DFT results

DFT-r2SCAN predicts that Al<sub>3</sub>Mn<sub>2</sub> [P-1, No. 2] has an elastic stiffness C11 of 227 GPa, an elastic stiffness C12 of 33.8 GPa, an elastic stiffness C13 of 37.4 GPa, an elastic stiffness C22 of 231 GPa, an elastic stiffness C23 of 19.0 GPa and an elastic stiffness C33 of 229 GPa. DFT-r2SCAN predicts that SrPd4Ge12 [Im-3] has an elastic stiffness C11 of 127 GPa, an elastic stiffness C12 of 82.9 GPa and an elastic stiffness C44 of 4.8 GPa. DFT-r2SCAN gives CCdFKO<sub>3</sub> [P-6c2, No. 188] an elastic stiffness C11 of 79.5 GPa, an elastic stiffness C12 of 40.9 GPa, an elastic stiffness C13 of 26.8 GPa, an elastic stiffness C33 of 106 GPa and an elastic stiffness C44 of 16.0 GPa. DFT-r2SCAN predicts that FeIr<sub>2</sub> [Cmcm, No. 63] has an elastic stiffness C44 of 182 GPa, an elastic stiffness C55 of 196 GPa and an elastic stiffness C66 of 176 GPa.